First-principles data

2H-AlN, Zr–Hf complex (Zr(Al)–Hf(Al)), charge +1, spin 1/2, about C1 symmetry, nucleus: Al with 4 N at 1.86 to 1.90 Å, 5.4 Å from the atom with the most spin by DD-PBE0 on HSE06 geometries (remark: the isotropic part lacks core polarization) => a_iso(²⁷Al) 16.0 MHz, b(²⁷Al) = (A_∥ − A_iso)/2 0.84 MHz
Si2CN4 (space group Aea2, orthorhombic), Pt atom occupying a Si lattice site (Pt(Si)) by HSE06 => nearest-neighbour distance d_NN of Pt (neighbour: N), charge +1 1.89 Å, off-center displacement of Pt (charge state +1) 0.38 Å, nearest-neighbour distance d_NN of Pt (neighbour: N), charge 0 1.98 Å, off-center displacement of Pt (charge state 0) 0.45 Å, nearest-neighbour distance d_NN of Pt (neighbour: N), charge -1 2.01 Å, off-center displacement of Pt (charge state -1) 0.53 Å
aqueous oxidation of the Si-Si bond of SiF3-SiH2CH3 (a cluster model of carbon-doped silicon) by HO2⁻, 3 further explicit waters, etchant at 1 mol/L, multistep oxidation by PBE0-D3(BJ)/SMD//B3LYP-D4 (remark: this method missed its lab check) => Gibbs free energy of the reactant complex relative to the separated reactants at 25 °C 20.5 kJ mol⁻¹, ΔG(INT) vs. separated reactants (adduct, 25 °C) -40.5 kJ mol⁻¹, Gibbs free energy of TS2 (Si–O bond formation, Si–Si and O–O bond cleavage) relative to the separated reactants at 25 °C -16.4 kJ mol⁻¹, G_rel of the product complex (25 °C, reference: infinitely separated reactants) -583.0 kJ mol⁻¹
NH2 adsorbed on GaN(0001), F-terminated at θ = 3/4 with respect to top Ga, coverage 0.95 per nm², intact by HSE06-D3//r²SCAN+rVV10 (remark: not checked against measurements; the slab has an unscreened polarization field; a bond of the surface opens) => adsorbate binding energy E_b (more negative = stronger binding) -2.04 eV
threefold-coordinated Ge with a dangling bond, bonded to two Ge and one Si, near the interface of SiO2 on strain-relaxed Si0.25Ge0.75(001), 0.5 Å into the Si0.25Ge0.75 from interface 2, total charge 0, reaction: Ge-H → bare Ge + H on a nearby anion by HISS (remark: one path at one site in one model; the same calculation in HSE06 missed its lab check) => E_a,fwd 3.05 eV, activation energy of the reverse reaction 1.15 eV, reaction energy ΔE_r (E_FS − E_IS) 1.90 eV
amorphous indium zinc oxide with an atomic In:Zn ratio of 1:2, O atom (neighbours Zn at 1.90 Å (which has 4 O), Zn at 2.01 Å (5 O), In at 2.10 Å (5 O)), defect-free, quenched sample 1, 1 eV broadening, energy scale calibrated to ZnO's measured peak by LAK with a full core hole on r²SCAN geometries (remark: not checked against measurements; a learned potential made the glass) => O K-edge XAS peak cross-section (1st of 4 peaks) 1.03 Mb, oxygen K-edge photoabsorption cross section at peak 2 of 4 0.57 Mb, O K-edge XAS peak height (absolute cross section, 3rd of 4 peaks) 0.58 Mb, O K-edge absorption cross section at the 4th of 4 peaks 0.54 Mb
WSi2 (space group I4/mmm, tetragonal), P(i) migration, on the way P takes a site of Si and pushes that atom out by r2SCAN (remark: not checked against measurements; reaching this path from the most stable site may cost more) => E_m (3D diffusion, without ZPE) 1.49 eV, ZPE-corrected migration barrier for 3D diffusion 1.48 eV
TaN(100) (cubic, clean, distorted), surface Ta atom (bonded to 5 N, and to C of the adsorbate; 0.6 Å below the adsorbate-free surface's top heavy atom; one of 2 alike) beside intact adsorbed benzene, coverage 0.65 per nm² by r²SCAN ΔSCF on r²SCAN+rVV10 geometries (remark: its lab check passed, but had no case like this; the thin slab distorts; the surface is metastable, as it has a lower form; the slab is probably too thin, so it may be 0.4 eV off; its calibration, in a metal, may not carry over) => Ta 4f7/2 binding energy (referenced to the Fermi level, calibrated to one measured line) 23.83 eV
amorphous SiO2 with 4.1 OH per nm², band of the antisymmetric C-H stretch of CH2 bonded to C and N (2 modes per cell) at the reacting site after the step O-H* + SiMe3(NEt2) → O-SiMe2(NEt2)* + CH4, 1.5 nm² cell by rev-vdW-DF2 (remark: not checked against measurements; one small patch, and a learned potential made the glass; the product may have lower forms) => I_IR per cell (E ⊥ surface) 6.0 km/mol
monoclinic HfO2 (space group P21/c), Al on Hf's site next to Sc on Hf's site, charge -1, spin 1/2, about C1 symmetry, nucleus: O with 3 Hf at 2.10 to 2.14 Å and 1 O at 2.16 Å, 2.16 Å from the atom with the most spin by r²SCAN on HSE06 geometries (remark: this charge is never the stable one; in a test radical the isotropic part was over 25% off the all-electron value) => isotropic ¹⁷O HFCC -86.5 MHz, ¹⁷O dipolar hyperfine coupling T (A∥ = a_iso + 2T) -60.3 MHz
loss of one Cl atom from adsorbed AlCl3F to the Al/Ru-terminated RuAl(110) surface, leaving AlCl2F* and Cl* by optB88-vdW//rev-vdW-DF2 (remark: the same calculation in rev-vdW-DF2 missed its lab check) => activation energy (E_a) relative to the adsorbed reactant state 0.30 eV
Mo (space group Im-3m), W-F pair (W on Mo's site and F off-centre on a vacant Mo site), 108-site supercell, 4.17 Å apart, on lattice sites 3.15 Å apart, sharing no host neighbours, F beside 5 Mo by r2SCAN (remark: this method missed its lab check on indium's pairs in Cu and Ag; may include binding to the vacancy beside F) => E_bind (> 0 attractive, < 0 repulsive) 0.008 eV